| crystal | space group | system | method | result |
|---|---|---|---|---|
| TaVWRu | P4mm | -3% uniaxial strain along [110] | r²SCAN | average strain perpendicular to the loading direction 1.060 % |
| ZnWO₄ | P2/c | - | HSE06 | calculated energy band gap 4.53 eV |
| MoHfTaC₃ | Imm2 | - | HSE06 | average DOS within approximately ±0.2 eV of the Fermi level 0.315 states/eV per atom |
| Li2CaMgBr4Cl2 | P1 | - | GGA-PBEsol | electron effective mass 0.35 m₀ |